First-principles data

We ran GGA-PBEsol on Ca2Ru2Al2B [I4/mmm] and found that its rigidity modulus is 56 GPa and its tensile modulus is 137 GPa. When Pd4Al [I4/m] is calculated with r²SCAN, the rigidity modulus is 40 GPa and the tensile modulus is 112 GPa. When Al3RhS6 [R3] is calculated with r²SCAN, the rigidity modulus is 62 GPa and the tensile modulus is 157 GPa. We ran r²SCAN on BiZnAsO6 [P-31c] and found that its rigidity modulus is 91 GPa and its tensile modulus is 231 GPa. When SrAl2Si3S10 [P4/mcc] is calculated with r²SCAN, the rigidity modulus is 15 GPa and the tensile modulus is 37 GPa. We ran r²SCAN on BaNbReO7 [R-3] and found that its rigidity modulus is 24 GPa and its tensile modulus is 64 GPa. When TaNb2O3 [P4/mmm] is calculated with r²SCAN, the rigidity modulus is 165 GPa and the tensile modulus is 410 GPa. We ran r²SCAN on Li8Sr8Mg2Ga8Al13SiN31 [P1] and found that its rigidity modulus is 82 GPa and its tensile modulus is 202 GPa.